| Compound | Symmetry | Case | Theory | Remark | Result |
|---|---|---|---|---|---|
| In3Te4 | R-3m | Mg_In center (site 2 of 2), sublattice concentration 1/12 | rVV10 | doubtful | density of electronic states g(E) within roughly 0.4 eV on either side of the Fermi level 0.335 states/eV per atom |
| Pt3Rh | Fmmm | - | hybrid DFT (HSE06) | - | volume 15 Å³ per atom |
| Mn5Si3-type Si3Zr5 | P63/mcm | Cd_Si center, sublattice concentration 1/12 | DFT (PBEsol) | - | density of electronic states g(E) within roughly 0.4 eV on either side of the Fermi level 0.566 states/eV per atom |
| ordered Hg0.4Zn0.6Se0.4S0.2Te0.4 | Cm | - | vdW-DF2 | - | volume 30 Å³ per atom |
| AgAu4Ni | P4/mmm | - | DFT (r2SCAN) | - | volume 16 Å³ per atom |
| ordered In0.75Ga0.25Te0.25S0.75 | Pm | Sn_In center (next to 1 In and 3 S), with 16.7% tin | DFT (PBEsol) | - | calculated E_LUMO − E_HOMO 0.000 eV |
| Ag3Ga2Sc2 | Cmmm | - | HISS | - | density of electronic states g(E) within roughly 0.2 eV on either side of the Fermi level 0.438 states/eV per atom |
| S3SbSc4 | P63/mmc | - | hybrid DFT (HSE06) | - | density of electronic states g(E) within roughly 0.4 eV on either side of the Fermi level 0.400 states/eV per atom |
| CTaZr(110) slab | C2/m | 9.1-Å-thick slab | r2SCAN+SOC | - | work function φ 2.9 eV |
| ilmenite nickel(II) titanate(11-20) slab | R-3 | 7.5-Å-thick slab | DFT (PBEsol) | not the ground state | VBM depth below vacuum 5.8 eV |
| Cd2CuGaS2Te2 | C2 | - | PET-OMat-S (machine-learned potential) | - | E_form -0.4 eV atom⁻¹ |
| Al2GaIn3Sb6 | P31m | - | mBJ | - | electron effective mass 0.08 m_e |
| RbScTl2I6 | R3 | - | hybrid DFT (HSE06) | - | calculated widest band gap in the vicinity of the Fermi level 3.308 eV; calculated E_LUMO − E_HOMO 3.308 eV |
| hexagonal potassium lithium sulfate | - | Cl_O center (2-fold site), sublattice concentration 1/24 | hybrid DFT (HSE06) | - | calculated widest band gap in the vicinity of the Fermi level 2.733 eV; calculated E_LUMO − E_HOMO 2.495 eV; net μ_spin per cell 1 μ_B; max. atomic spin moment ms 0.161 μ_B |
| tavorite-type FFeO4S | C2/c | Mn_Fe center, sublattice concentration 1/4 | MGGAC | not the ground state | net μ_spin per cell 19 μ_B; max. atomic spin moment ms 4.318 μ_B |
| ordered Cd0.375Zn0.625Se | Pmm2 | - | N12 | - | calculated widest band gap in the vicinity of the Fermi level 0.932 eV; calculated E_LUMO − E_HOMO 0.932 eV |